Simulation summary

formula & space group & system & lab value & functional & remark & result \\
\hline
atokite (Pd$_{3}$Sn) & - & - & a = 3.97 Å (cubic (fcc)) & PBEsol & - & lattice parameter a 3.976 angstrom; calculated density 11.57 g cm⁻³; ⟨d$_{NN}$⟩ 2.811 angstrom; shortest center-to-vertex distance in the Pd coordination polyhedron 2.811 angstrom; largest Pd–ligand distance in the first coordination shell 2.811 angstrom \\
MgCdSSe & P3m1, No. 156 & - & - & LDA & - & volume per atom 25.0 Å³/atom \\
hcp Cu & P63/mmc & - & - & CHGNet 0.3.0 (machine-learned potential) & without LO-TO splitting & highest-frequency Γ mode without LO–TO splitting 180 cm^-1 \\
CuAu-ordered AlInAs2 & P-4m2 & +2.4% biaxial strain in the (001) plane & - & PBE & - & hole conductivity effective mass (directional harmonic mean) 0.112 m0; strain energy per atom 8.066 meV per atom; mean in-plane stress σ$_{∥}$ (positive = tensile) 1.956 GPa \\